TaSe4 in P4/mcc was studied in DFT-r2SCAN, where its total magnetic moment per atom equals 0.00 μ_B/atom.
Within r2SCAN+U, LaCuO3 in Pm-3m is found to have a total magnetic moment per atom of 0.00 μ_B/atom.